r2SCAN+rVV10 gives Sn2MgO2Cl2 in C2/m a volumetric mass density of 4.413 g/cm^3, a mean nearest-neighbor separation of 2.213 Å, a length of lattice vector a of 11.93 Å, a b lattice parameter of 3.547 Å, a c-axis lattice parameter of 7.904 Å and a lattice parameter β (conventional cell) of 124.8 degrees.
r2SCAN predicts that HgNi4Sb in C2/m, no. 12 has a volumetric mass density of 11.31 g/cm^3, a mean nearest-neighbor separation of 2.602 Å, a length of lattice vector a of 4.567 Å, a b lattice parameter of 7.868 Å, a c-axis lattice parameter of 4.555 Å and a lattice parameter β (conventional cell) of 90.04 degrees.
r2SCAN gives Li2RuIn in F-43m a volumetric mass density of 6.197 g/cm^3, a mean nearest-neighbor separation of 2.714 Å, a length of lattice vector a of 6.268 Å and an average nearest-neighbor distance at the 8-coordinate Ru site of 2.714 Å.
r2SCAN gives GaRh5CoMo in Pmmm, no. 47 a volumetric mass density of 11.41 g/cm^3, a mean nearest-neighbor separation of 2.644 Å, a length of lattice vector a of 3.728 Å, a b lattice parameter of 5.331 Å, a c-axis lattice parameter of 5.414 Å and an avg. distance from Rh to its 12 NNs of 2.673 Å.
r2SCAN predicts that TeSe3 in R-3c has a volumetric mass density of 6.021 g/cm^3, a mean nearest-neighbor separation of 2.826 Å, a length of lattice vector a of 7.075 Å, a c-axis lattice parameter of 13.91 Å and an average nearest-neighbor distance at the 2-coordinate Se site of 2.826 Å.
r2SCAN gives Au2Pd3Zr in Cmmm, no. 65 a volumetric mass density of 13.46 g/cm^3, a mean nearest-neighbor separation of 2.821 Å, a length of lattice vector a of 4.085 Å, a b lattice parameter of 12.38 Å, a c-axis lattice parameter of 3.925 Å and an average nearest-neighbor distance at the 12-coordinate Zr site of 2.844 Å.
r2SCAN predicts that Al2In2N3Sb in Cm, no. 8 has a volumetric mass density of 5.436 g/cm^3, a mean nearest-neighbor separation of 2.059 Å, a length of lattice vector a of 13.49 Å, a b lattice parameter of 3.408 Å, a c-axis lattice parameter of 6.548 Å and a lattice parameter β (conventional cell) of 114.8 degrees.
r2SCAN predicts that InGaAl3Sb5 in Imm2 has a volumetric mass density of 4.761 g/cm^3, a mean nearest-neighbor separation of 2.692 Å, a length of lattice vector a of 4.422 Å, a b lattice parameter of 4.426 Å, a c-axis lattice parameter of 31.16 Å and an average nearest-neighbor distance at the 4-coordinate Sb site of 2.706 Å.
r2SCAN predicts that Ca2GeSe4 in Ama2, no. 40 has a volumetric mass density of 4.167 g/cm^3, a mean nearest-neighbor separation of 2.519 Å, a length of lattice vector a of 10.06 Å, a b lattice parameter of 10.36 Å, a c-axis lattice parameter of 7.170 Å and an average nearest-neighbor distance at the 8-coordinate Ca site of 3.178 Å.
r2SCAN gives Al3GaN4 in P-43m, no. 215 ((001) in-plane biaxial strain of +1.5%) a volumetric mass density of 3.974 g/cm^3, a mean nearest-neighbor separation of 1.907 Å, a shortest Al–neighbor distance in the first coordination shell of 1.900 Å, a longest Al bond length in the first coordination shell of 1.900 Å and an out-of-plane strain normal to (001) of -1.640 %.
r2SCAN predicts that PbSrF6 in R-3, no. 148 has a volumetric mass density of 4.147 g/cm^3, a mean nearest-neighbor separation of 2.114 Å, a shortest Pb–neighbor distance in the first coordination shell of 2.071 Å and a longest Pb bond length in the first coordination shell of 2.071 Å.
HSE06 gives Tl2KRbBr2Cl2 in P2/m, no. 10 a volumetric mass density of 4.272 g/cm^3, a mean nearest-neighbor separation of 3.313 Å, a length of lattice vector a of 8.156 Å, a b lattice parameter of 4.724 Å, a c-axis lattice parameter of 8.156 Å and a lattice parameter β (conventional cell) of 109.1 degrees.